Task: estimate the rVV10 result for cubic BaF2 in Fm-3m.
Answer: frequency of the q = 0 transverse optical mode 189 cm^-1
Experimentally, it has a zone-centre TO phonon of 184 cm⁻¹ (fluorite, F1u mode, infrared).

Task: estimate the vdW-DF-cx result for galena (PbS) in Fm-3m.
Answer: frequency of the q = 0 transverse optical mode 79.4 cm^-1
Experiment gives PbS (Fm-3m) a zone-centre TO phonon of 66.9 cm⁻¹.

Q: What does DFT (PBEsol) give for perovskite TbMnO₃ (remark: the highest polar mode's)?
A: The frequency of the q = 0 transverse optical mode is 589 cm^-1.

Q: What does BLYP give for LiH in Fm3̄m?
A: The frequency of the q = 0 transverse optical mode is 510 cm^-1.
Experimentally, it has a zone-centre TO phonon of 592 cm⁻¹ (6Li isotope, infrared transmission).